{"formula": "MnGe", "sg": "P6/mmm", "xc": "r2SCAN meta-GGA", "softest optical mode frequency at q = 0 (negative if unstable) [cm⁻¹]": 142.7}
{"formula": "Nb2MoRu4Ir intermetallic", "sg": "P4/mmm, #123", "xc": "DFT (PBEsol)", "softest optical mode frequency at q = 0 (negative if unstable) [cm⁻¹]": 116.7, "phonon resistivity ρph perpendicular to c at T = 300 K [micro-ohm cm]": 21.63, "c-axis resistivity due to electron-phonon scattering at 300 K [micro-ohm cm]": 25.25, "e-ph coupling constant": 0.922, "electronic mean free path at T = 300 K [nm]": 3.379}
{"formula": "YCuSn intermetallic", "sg": "P6_3mc, #186", "xc": "r2SCAN meta-GGA", "softest optical mode frequency at q = 0 (negative if unstable) [cm⁻¹]": 101.2}
{"formula": "antiperovskite La3InO", "sg": "Pm-3m, #221", "case": "+1.5% uniaxial strain along [110]", "xc": "HSE06 hybrid DFT", "softest optical mode frequency at q = 0 (negative if unstable) [cm⁻¹]": 82.19}
{"formula": "8H-silicon carbide", "case": "-1.5% uniaxial strain along [1-100]", "xc": "r2SCAN meta-GGA", "softest optical mode frequency at q = 0 (negative if unstable) [cm⁻¹]": 113.9, "average electronic part of the relative permittivity": 6.572, "polarization-averaged long-wavelength refractive index": 2.563, "experimental value": "unstrained SiC (wurtzite, P63mc): refractive index 2.654; unstrained SiC (α): electronic permittivity 6.7 (from n squared)"}
{"formula": "In5PAs4", "sg": "I-4m2, #119", "case": "+1.2% biaxial strain in the (001) plane", "xc": "SOGGA11", "softest optical mode frequency at q = 0 (negative if unstable) [cm⁻¹]": 19.10}
{"formula": "CdZn2Te3", "sg": "Cc", "case": "+1.5% biaxial strain in the (001) plane", "xc": "r2SCAN meta-GGA", "softest optical mode frequency at q = 0 (negative if unstable) [cm⁻¹]": 37.45, "average electronic part of the relative permittivity": 7.833, "polarization-averaged long-wavelength refractive index": 2.799}
{"formula": "Hf2GaSb3", "sg": "P-4m2", "xc": "r2SCAN meta-GGA", "softest optical mode frequency at q = 0 (negative if unstable) [cm⁻¹]": 76.37}